Calculated properties

## BaTiP2S8 in P-3, +4.5% biaxial strain in the (0001) plane, other dimensions held
r²SCAN results
energy relative to the unstrained cell: 24.63 meV/atom
mean in-plane stress, positive in tension: 3.496 GPa

## V2MoO8 (vanadium molybdenum oxide) in Cmm2, +1% uniaxial strain along [001]
GGA-PBEsol results
energy relative to the unstrained cell: 0.159 meV/atom
uniaxial stress, positive in tension: 0.379 GPa

## CoPdCu2N in P4/mmm, -4.5% biaxial strain in the (001) plane
PET-OMat-S (machine-learned potential) results
energy relative to the unstrained cell: 43.61 meV/atom
mean in-plane stress, positive in tension: -14.91 GPa

## LaCoPoO6 in P312, +3% biaxial strain in the (0001) plane
r²SCAN results
energy relative to the unstrained cell: 19.49 meV/atom
mean in-plane stress, positive in tension: 7.512 GPa